Simulation summary

Task: estimate the r²SCAN result for the complex formed by boron incorporated on the aluminum sublattice and gallium incorporated on the aluminum sublattice in wurtzite aluminum nitride (space group P63mc).
Answer: binding energy (positive if they attract) (B_Al(+1) + Ga_Al(0) → B_Al–Ga_Al(+1)) 0.09 eV and binding energy (positive if they attract) (B_Al(0) + Ga_Al(0) → B_Al–Ga_Al(0)) 0.08 eV